According to r²SCAN, rock-salt GaP (Fm-3m) has a density ρ of 4.983 g/cm3, an average nearest-neighbor distance ⟨d_NN⟩ of 2.560 Å, a lattice parameter a of 5.120 Å and a Ga-site bond length averaged over the 6 nearest neighbours of 2.560 Å. As measured, GaP (F-43m) has a density of 4.14 g/cm³.
At the HSE06 level, SnGe2C (R3m) shows a B_0 of 95 GPa.
According to WC, CoPdCu2N (P4/mmm) has a density of states within about 0.2 eV of the Fermi energy of 0.713 states/eV per atom, a degree of spin polarisation around E_F of -68.94 % and a highest spin moment of any atom of 1.367 μ_B.
According to MN15, KRhO2 (P63/mmc) has a computed smallest direct gap of 5.543 eV.